1. NbHf2TiO8 (space group Cm, no. 8), -2.4% strain applied along the [001] axis: r2SCAN longest Nb bond length in the first coordination shell 2.061 angstrom, average lateral strain 0.930 %
2. Ta4Nb7 (space group P-1): r2SCAN longest Nb bond length in the first coordination shell 2.894 angstrom